DFT results

Task: estimate the WC result for $\mathrm{Ru_{Fe}}$ (site 8 of 8) in Co$_{5}$Fe$_{8}$Ni$_{3}$ (space group P4mm, tetragonal) (with 12.5% ruthenium).
Answer: density of states within about 0.4 eV of the Fermi level 1.133 states/eV per atom, spin polarisation near the Fermi level -55.91 %, net spin moment of the cell 31.18 μB and largest spin moment on one atom 2.818 μB